Q: What does r²SCAN+rVV10 give for tetragonal Ca4PuSe5 (#139)?
A: The plasma frequency ω_p is 0.94 eV, the square root of the mean-square Fermi velocity is 2.38 ×10⁵ m/s, the resistivity–mean free path product (ρλ) is 140 ×10⁻¹⁶ Ω m², the lowest free-carrier plasma energy is 0.19 eV, the largest principal plasma frequency is 1.14 eV and the best-axis ρλ is 94.5 ×10⁻¹⁶ Ω m².

Q: What does DFT (r2SCAN) give for rhombohedral Cu8In3Zn (#160)?
A: The plasma frequency ω_p is 6.80 eV, the square root of the mean-square Fermi velocity is 9.06 ×10⁵ m/s, the resistivity–mean free path product (ρλ) is 10.1 ×10⁻¹⁶ Ω m², the lowest free-carrier plasma energy is 6.76 eV, the largest principal plasma frequency is 6.88 eV and the best-axis ρλ is 10.1 ×10⁻¹⁶ Ω m².

Q: What does DFT (r2SCAN) give for Sc2Ru5GaB2 (P4/mbm)?
A: The plasma frequency ω_p is 3.64 eV, the square root of the mean-square Fermi velocity is 2.90 ×10⁵ m/s, the resistivity–mean free path product (ρλ) is 12.8 ×10⁻¹⁶ Ω m², the lowest free-carrier plasma energy is 2.31 eV, the largest principal plasma frequency is 5.39 eV and the best-axis ρλ is 6.77 ×10⁻¹⁶ Ω m².

Q: What does DFT (r2SCAN) give for monoclinic Pt5Rh5V2 (#12)?
A: The plasma frequency ω_p is 3.58 eV, the square root of the mean-square Fermi velocity is 2.80 ×10⁵ m/s, the resistivity–mean free path product (ρλ) is 12.0 ×10⁻¹⁶ Ω m², the lowest free-carrier plasma energy is 3.03 eV, the largest principal plasma frequency is 3.90 eV and the best-axis ρλ is 9.83 ×10⁻¹⁶ Ω m².

Q: What does DFT (r2SCAN) give for Y3In4 (Immm)?
A: The plasma frequency ω_p is 3.75 eV, the square root of the mean-square Fermi velocity is 5.33 ×10⁵ m/s, the resistivity–mean free path product (ρλ) is 19.8 ×10⁻¹⁶ Ω m², the lowest free-carrier plasma energy is 2.70 eV, the largest principal plasma frequency is 4.87 eV and the best-axis ρλ is 13.0 ×10⁻¹⁶ Ω m².

Q: What does r²SCAN+rVV10 give for cubic La6SrTe8 (#225)?
A: The plasma frequency ω_p is 3.46 eV, the square root of the mean-square Fermi velocity is 6.79 ×10⁵ m/s and the resistivity–mean free path product (ρλ) is 28.7 ×10⁻¹⁶ Ω m².

Q: What does DFT (r2SCAN) give for orthorhombic In2La3Zn3 (#63)?
A: The plasma frequency ω_p is 2.29 eV, the square root of the mean-square Fermi velocity is 2.89 ×10⁵ m/s, the resistivity–mean free path product (ρλ) is 28.6 ×10⁻¹⁶ Ω m², the lowest free-carrier plasma energy is 1.99 eV, the largest principal plasma frequency is 2.44 eV and the best-axis ρλ is 25.1 ×10⁻¹⁶ Ω m².

Q: What does DFT (r2SCAN) give for tetragonal MnRhSi2Y (#119)?
A: The plasma frequency ω_p is 2.36 eV, the square root of the mean-square Fermi velocity is 3.16 ×10⁵ m/s, the resistivity–mean free path product (ρλ) is 30.3 ×10⁻¹⁶ Ω m², the lowest free-carrier plasma energy is 2.29 eV, the largest principal plasma frequency is 2.49 eV and the best-axis ρλ is 25.8 ×10⁻¹⁶ Ω m².